Computed values

Crystal; Symmetry; Functional; Calculated VBM–CBM gap [eV]
Rb2Mg3Mo6O16; P-3m1; r2SCAN; 0.87
Sc2SeS2; Immm; G0W0 with spin-orbit coupling; 2.54
Y8O10(O2)F2; P-1; HSE06; 5.15
Na2Hf8(CN2)5N8; R-3m; r2SCAN; 2.81